First-principles data

Calculations on Ti(cyclo[CCHCHCHCH]) adsorbed on Si/Ti-terminated Ti5Si3(0001) with rev-vdW-DF2 (remark: the program warned about an electronic state) yield a nearest-neighbour distance from adsorbate Ti to surface Ti of 2.60 Å, a nearest-neighbour Ti_ads–Si_surf distance of 2.61 Å, a nearest-neighbour C_ads–Si_surf distance of 2.08 Å, a nearest-neighbour C_ads–Ti_surf distance of 2.35 Å, a longest Ti-C bond length in the adsorbate of 2.38 Å and a d_max(C-C) within the adsorbate of 1.47 Å.